Calculated properties

formula & symmetry & system & method & vacuum work function [eV] \\
\hline
Ta2V3Os & P63/mmc & (10-10) surface & DFT-r2SCAN & 4.31 \\
GdMg₂Rh(010) surface & Cmcm, no. 63 & - & DFT-r2SCAN & 2.87 \\
ZrCuGe(013) surface & Pnma, no. 62 & - & DFT-r2SCAN & 4.10 \\
Sc₂FeSi₂(201̄) surface & C2/m, no. 12 & - & DFT-r2SCAN & 3.12 \\
Ni₅(PO₄)₄(11̄0) surface & P1̄, no. 2 & - & DFT-r2SCAN & 7.30 \\
Y₂Ni₁₅Cu₂(101̄0) surface & R3̄m, no. 166 & - & DFT-r2SCAN & 4.11 \\
LuAgSb2 & P4/nmm & (113) surface & DFT-r2SCAN & 4.50 \\
TbIrGa3 & Pnma & (212) surface & DFT-r2SCAN & 3.87 \\
ZrTa₂C₂(011̄8) surface & R3̄m, no. 166 & - & DFT-r2SCAN & 3.53 \\
CaPt₂Ge₂(103) surface & P4/nmm, no. 129 & - & DFT-r2SCAN & 4.10 \\
LaAgAl₂(131) surface & Cmcm, no. 63 & - & DFT-r2SCAN & 3.73 \\
Pd₅Ag₂Bi(114) surface & I4/mmm, no. 139 & - & DFT-r2SCAN & 4.70 \\